When monoclinic GeSi3C in No. 8 is calculated with DFT-LDA, the average DOS within approximately ±0.4 eV of the Fermi level is 0.102 states/eV per atom. When the (110) facet of orthorhombic Pt3Ni in No. 47 (8.8 Å thick) is calculated with HSE, the net magnetization is 0.62 Bohr magnetons per atom. We ran r²SCAN on the (110) facet of tetragonal CaSn2S3 in No. 139 (8.6 Å thick) and found that its EA is 3.12 eV. When monoclinic Co5Pt2 in No. 12 is calculated with GGA-PBEsol, the average DOS within approximately ±0.2 eV of the Fermi level is 1.010 states/eV per atom, the spin polarization P close to the Fermi level is -68.01 % and the maximum spin magnetic moment on a single atom is 1.766 μB. When substitutional Sn on the Ga site (site 1 of 2) in tetragonal FeIr4ZnGa2 in No. 123 (sublattice concentration 1/8) is calculated with r²SCAN (remark: doubtful: the average over energy may be far from the value at the Fermi level itself, and can even change the other way), the average DOS within approximately ±0.4 eV of the Fermi level is 0.215 states/eV per atom and the spin polarization P close to the Fermi level is -2.97 %. We ran HSE on the (100) facet of monoclinic Sr4Sn2Bi5 in No. 10 (16.0 Å thick) and found that its electron work function is 4.12 eV. We ran r²SCAN on Se substituting for P in Mg2PN3 in Cmc21 (1 in 6) and found that its unit-cell parameter a is 9.667 Å, its unit cell dimension b is 5.616 Å, its cell length c is 4.952 Å, its average distance from the dopant site to its 4 nearest neighbors is 1.905 Å and its change in cell volume per atom is 3.891 %. We ran r²SCAN on substitutional Cu on the Hg site (next to 3 Se and 1 Te) in rhombohedral HgZnSeTe in No. 160 (sublattice concentration 1/8) and found that its unit-cell parameter a is 4.305 Å, its cell length c is 42.30 Å, its average distance from the dopant site to its 4 nearest neighbors is 2.477 Å and its change in cell volume per atom is -2.453 %. We ran HSE on hexagonal GdCd3 in No. 194 and found that its average DOS within approximately ±0.2 eV of the Fermi level is 0.437 states/eV per atom, its spin polarization P close to the Fermi level is -13.22 % and its maximum spin magnetic moment on a single atom is 7.235 μB. We ran r²SCAN on a (010) surface slab of La3Bi7 (~13 Å thick) and found that its average DOS within approximately ±0.2 eV of the Fermi level is 0.544 states/eV per atom. When ZrNbFe2P2 in Pmn21 is calculated with GGA-PBEsol, the calculated bandgap is 0.00 eV. When trigonal Pt5S4Se6 in No. 164 is calculated with HSE03, the calculated max. energy gap near EF is 0.334 eV and the calculated HOMO-LUMO gap is 0.334 eV. When rhombohedral ScRu2CoGa4 in No. 166 is calculated with r²SCAN, the average DOS within approximately ±0.2 eV of the Fermi level is 0.318 states/eV per atom. When the (11-20) facet of trigonal RbCoBiCl6 in No. 149 (13.4 Å thick) is calculated with r²SCAN, the net magnetization is 0.33 Bohr magnetons per atom. When WMo2CrN4 in P3m1 is calculated with r²SCAN, the average DOS within approximately ±0.4 eV of the Fermi level is 0.471 states/eV per atom. When the (111) surface of Cu3Si in Pm-3m (4.2 Å film) is calculated with GGA-PBEsol, the average DOS within approximately ±0.2 eV of the Fermi level is 0.450 states/eV per atom. When substitutional Pb on the Si site in orthorhombic Pd4SiP in No. 70 (sublattice concentration 1/4) is calculated with MACE-MPA-0 (machine-learned potential), the substitution energy is 1.55 eV. When the (11-20) surface of MgPb2Sn2S5 in R3m (6.0 Å film) is calculated with HSE, the surface formation energy is 0.40 J m-2. We ran MACE-MPA-0 (machine-learned potential) on the (110) surface of Hf4ZrCo5 in P4/mmm (6.6 Å film) and found that its surface formation energy is 1.65 J m-2. We ran MS0 on a neutral Zr-on-In antisite defect in rhombohedral Y3In3ZrTe8 in No. 166 (pure-element reservoirs, 30-atom supercell) (remark: doubtful: it includes the strain energy of another functional's geometry) and found that its E_f is 0.74 eV. When monoclinic Sr2Ni2SnSi3 in No. 8 is calculated with SevenNet-0 (machine-learned potential), the G_VRH is 19.67 GPa, the polycrystalline Young's modulus (Hill) is 54.00 GPa, the highest phonon frequency at q = 0 for the cell used in the calculation is 327.1 cm⁻¹, the mixing enthalpy with respect to Cmcm SrNiSi2 and Cmcm SrNiSn2 is 32.40 meV/atom, the νH is 0.373 and the speed of sound (longitudinal, polycrystalline) is 4.349 km s⁻¹. When a neutral Sn interstitial in trigonal Zr6AuSn2 in No. 157 (pure-element reservoirs, 27-atom supercell) is calculated with SCAN+rVV10 (remark: doubtful: it includes the strain energy of another functional's geometry), the E_f is 2.06 eV. When substitutional Tl on the Sn site (site 2 of 3) in monoclinic SnGeTe2 in No. 5 (sublattice concentration 1/9) is calculated with DFT-LDA, the calculated HOMO-LUMO gap is 0.000 eV. We ran SevenNet-0 (machine-learned potential) on tetragonal In2GaTe2Se in No. 107 and found that its average volume per atom is 28.8 Å³/atom.